First-principles data

According to r²SCAN on HSE06 geometries, Os on Si's site in 4H-SiC [P63mc] (4H polytype, charge -1, spin 1/2, on the hexagonal site of Si, about Cs symmetry, nucleus: Si with 4 C at 1.87 to 1.90 Å, 3.09 Å from the atom with the most spin) has a Voronoi spin population of the atom of 0.036 electrons.
According to HSE, the Zr_Hf-Zr_Hf complex in HfO2 (hafnium oxide) [Pca21] (charge -1, spin 1/2, about C1 symmetry, nucleus: Zr with 7 O at 2.08 to 2.40 Å, part of the defect, 3.23 Å from the atom with the most spin) (remark: the electron may be partly the host's own) has a Voronoi spin population of the atom of 0.288 electrons, a s-projected spin magnetization within the atom's PAW sphere of 0.021 electrons, an atomic d spin population ρd (PAW sphere) of 0.212 electrons and a f-electron spin density integrated over the atomic PAW sphere of 0.001 electrons.